First-principles data

Pd5Sn7 (space group I4mm), As dopant on a Sn site (site 2 of 3), 1 in 21
functional: r2SCAN meta-GGA
substitution energy E_sub: 0.4 eV

In2AlAs3 (space group P1), Ga dopant on an In site (site 1 of 4), 1 in 12
functional: r2SCAN meta-GGA
substitution energy E_sub: -0.1 eV

Y6Sb5Se (space group C2/m), Si dopant on a Sb site (site 2 of 3), 1 in 15
functional: SOGGA11
remark: doubtful: it includes the strain energy of another functional's geometry
substitution energy E_sub: 1.1 eV

cubic Mg2Si, Ca dopant on a Mg site, 1 in 16
functional: optB88-vdW
remark: doubtful: it includes the strain energy of another functional's geometry
substitution energy E_sub: -0.4 eV